Calculated properties

Task: estimate the PET-OMat-S (machine-learned potential) result for C3N3Nb4V2 (C2/m).
Answer: frequency of the lowest Γ-point optical mode (negative values denote imaginary frequencies) 86.68 cm-1

Q: What does EAM (force field) give for CoNiPt (P3m1)?
A: The frequency of the lowest Γ-point optical mode (negative values denote imaginary frequencies) is 82.08 cm-1.

Q: What does PBE give for Al2CdHfO6 (P-3m1)?
A: The frequency of the lowest Γ-point optical mode (negative values denote imaginary frequencies) is 74.20 cm-1 and the average high-frequency dielectric constant is 4.289.

Task: estimate the PBEsol result for TaSiC2 (P63mc).
Answer: frequency of the lowest Γ-point optical mode (negative values denote imaginary frequencies) 54.37 cm-1

Q: What does PBEsol give for MnSb2Si (P3m1)?
A: The frequency of the lowest Γ-point optical mode (negative values denote imaginary frequencies) is 32.47 cm-1.

Task: estimate the PET-OMat-S (machine-learned potential) result for VSiC2 (R3m).
Answer: frequency of the lowest Γ-point optical mode (negative values denote imaginary frequencies) 164.8 cm-1

Q: What does PET-MAD-S 1.6 (machine-learned potential) give for CsKH2F4 (I422)?
A: The frequency of the lowest Γ-point optical mode (negative values denote imaginary frequencies) is -27.30 cm-1.

Q: What does PBEsol give for Fe3Sn (Fm-3m)?
A: The frequency of the lowest Γ-point optical mode (negative values denote imaginary frequencies) is 181.7 cm-1.

Task: estimate the PET-OMAD-S (machine-learned potential) result for N2SiZn (R3m).
Answer: frequency of the lowest Γ-point optical mode (negative values denote imaginary frequencies) 177.6 cm-1

Task: estimate the PBEsol result for MoCrC2 (P-3m1).
Answer: frequency of the lowest Γ-point optical mode (negative values denote imaginary frequencies) 250.2 cm-1

Task: estimate the PBE+D3(BJ) result for SSb4Se2Te3 (Cm).
Answer: frequency of the lowest Γ-point optical mode (negative values denote imaginary frequencies) 35.50 cm-1

Task: estimate the CHGNet 0.3.0 (machine-learned potential) result for CuNiO4 (Imma).
Answer: frequency of the lowest Γ-point optical mode (negative values denote imaginary frequencies) 97.75 cm-1

Q: What does SevenNet-0 (machine-learned potential) give for CoCuNiRu (I-4m2)?
A: The frequency of the lowest Γ-point optical mode (negative values denote imaginary frequencies) is 141.0 cm-1.

Task: estimate the PBEsol result for CaLi4MgSi2 (R3m).
Answer: frequency of the lowest Γ-point optical mode (negative values denote imaginary frequencies) 117.3 cm-1

Q: What does PET-MAD-S 1.6 (machine-learned potential) give for AsGaIn2Sb2 (Imm2)?
A: The frequency of the lowest Γ-point optical mode (negative values denote imaginary frequencies) is 44.01 cm-1.

Task: estimate the MACE-MPA-0 (machine-learned potential) result for N2TaV (P-6m2).
Answer: frequency of the lowest Γ-point optical mode (negative values denote imaginary frequencies) 144.2 cm-1

Q: What does PBE give for CsLaNF (R3m)?
A: The frequency of the lowest Γ-point optical mode (negative values denote imaginary frequencies) is 39.58 cm-1.

Task: estimate the PBEsol result for CIn2Te (R3m).
Answer: frequency of the lowest Γ-point optical mode (negative values denote imaginary frequencies) 54.98 cm-1

Q: What does PBEsol give for GeIrNiSi (Pmm2)?
A: The frequency of the lowest Γ-point optical mode (negative values denote imaginary frequencies) is 95.92 cm-1.

Q: What does optB86b-vdW give for a sheet of C (R-3m) (4-layer)?
A: The frequency of the lowest Γ-point optical mode (negative values denote imaginary frequencies) is -31.44 cm-1.

Q: What does PET-OMat-S (machine-learned potential) give for CoNiSi6Ti (I4mm)?
A: The frequency of the lowest Γ-point optical mode (negative values denote imaginary frequencies) is 138.4 cm-1.

Task: estimate the MACE-MPA-0 (machine-learned potential) result for GeNi2Si (Pmc21).
Answer: frequency of the lowest Γ-point optical mode (negative values denote imaginary frequencies) 121.4 cm-1

Task: estimate the PET-OMat-S (machine-learned potential) result for WMoSi4 (Cmme).
Answer: frequency of the lowest Γ-point optical mode (negative values denote imaginary frequencies) 124.3 cm-1

Task: estimate the PBEsol result for Sr2HfSnO6 (I4/m).
Answer: frequency of the lowest Γ-point optical mode (negative values denote imaginary frequencies) -75.07 cm-1, average high-frequency dielectric constant 4.263, direction-averaged n(0) 2.065 and birefringence Δn (n_e − n_o) 0.031